Computed values

Task: estimate the B3LYP-D4/C-PCM result for the first intermediate in the aqueous cleavage of the Ge-Ge bond of Ge(OH)2F-GeH3 (a cluster model of germanium) by HF2⁻ (3 further explicit waters, etchant at 1 mol/L, associative path; at this point: adduct).
Answer: d(Ge–Ge) for the bond to the leaving group 2.438 Å

Task: estimate the B3LYP-D4/C-PCM result for the first intermediate in the aqueous cleavage of the Ge-Ge bond of GeH2(GeH3)-GeH3 (a cluster model of germanium) by F⁻ (4 further explicit waters, etchant at 1 mol/L, direct path with no adduct; at this point: with the bond broken and a new group on the center).
Answer: d(Ge–Ge) for the bond to the leaving group 3.578 Å, new-bond length d(Ge–F) 1.886 Å and angle between the newly bound group and the leaving group at the reaction center 160 °

Q: What does B3LYP-D4/C-PCM give for the first transition state in the aqueous cleavage of the Ge-Ge bond of Ge(OH)-Ge at a corner of a ten-atom cage cut from germanium and capped with H, as on a (111) face (a cluster model of germanium) by HF2⁻ (3 further explicit waters, etchant at 1 mol/L, associative path; at this point: Ge-F forms and H transfer)?
A: The d(Ge–Ge) for the bond to the leaving group is 2.521 Å, the abs(ν_imag) is 38 cm-1, the length of the forming Ge–F bond is 2.256 Å and the angle between the forming bond and the leaving-group bond is 170 °.

Q: What does B3LYP-D4/C-PCM give for the third transition state in the aqueous cleavage of the Ge-Ge bond of Ge(GeH3)(OH)2-GeH3 (a cluster model of germanium) by HF2⁻ (1 further explicit water, etchant at 1 mol/L, associative path; at this point: 2 H transfers)?
A: The d(Ge–Ge) for the bond to the leaving group is 4.179 Å and the abs(ν_imag) is 1262 cm-1.

Task: estimate the B3LYP-D4/C-PCM result for the fourth transition state in the aqueous oxidation of the Ge-Ge bond of Ge(OH)3-GeH3 (a cluster model of germanium) by peracetic acid with HF (3 further explicit waters, etchant at 1 mol/L, its parts already together, multistep oxidation; at this point: Ge-O forms, Ge-Ge breaks, O-O breaks and H transfer).
Answer: d(Ge–Ge) for the bond to the leaving group 2.570 Å and abs(ν_imag) 480 cm-1

Task: estimate the B3LYP-D4/C-PCM result for the intermediate in the aqueous cleavage of the Ge-Ge bond of Ge(OGeH3)(GeH3)2-GeH3 (a cluster model of germanium under its native oxide) by OH⁻ (3 further explicit waters, etchant at 1 mol/L, direct path with no adduct; at this point: with the bond broken and a new group on the center) (remark: a structure keeps a stray imaginary mode).
Answer: d(Ge–Ge) for the bond to the leaving group 4.332 Å

Task: estimate the B3LYP-D4/C-PCM result for the intermediate in the aqueous cleavage of the Ge-Ge bond of GeH3-GeH3 (a cluster model of germanium) by OH⁻ with N(CH3)4⁺ (3 further explicit waters, etchant at 1 mol/L, its parts already together, direct path with no adduct; at this point: with the bond broken and a new group on the center).
Answer: d(Ge–Ge) for the bond to the leaving group 4.385 Å, new-bond length d(Ge–O) 1.829 Å and angle between the newly bound group and the leaving group at the reaction center 45 °

Q: What does B3LYP-D4/C-PCM give for the second transition state in the aqueous cleavage of the Ge-Ge bond of GeH(OH)2-GeH3 (a cluster model of germanium) by OH⁻ with N(CH3)4⁺ (3 further explicit waters, etchant at 1 mol/L, its parts already together, associative path; at this point: Ge-Ge breaks)?
A: The d(Ge–Ge) for the bond to the leaving group is 3.357 Å and the abs(ν_imag) is 55 cm-1.

Q: What does B3LYP-D4/C-PCM give for the second transition state in the aqueous cleavage of the Ge-Ge bond of GeH(OH)2-GeH3 (a cluster model of germanium) by HF with H3O⁺ (3 further explicit waters, etchant at 1 mol/L, its parts already together, associative path; at this point: Ge-Ge breaks)?
A: The d(Ge–Ge) for the bond to the leaving group is 3.499 Å and the abs(ν_imag) is 70 cm-1.

Task: estimate the B3LYP-D4/C-PCM result for the first intermediate in the aqueous cleavage of the Ge-Ge bond of Ge(GeH3)(OH)2-GeH3 (a cluster model of germanium) by OH⁻ (4 further explicit waters, etchant at 1 mol/L, associative path; at this point: adduct).
Answer: d(Ge–Ge) for the bond to the leaving group 2.450 Å

Task: estimate the B3LYP-D4/C-PCM result for the intermediate in the aqueous oxidation of the Ge-Ge bond of GeH(OH)2-GeH3 (a cluster model of germanium) by ClO⁻ (3 further explicit waters, etchant at 1 mol/L, multistep oxidation; at this point: adduct).
Answer: d(Ge–Ge) for the bond to the leaving group 2.454 Å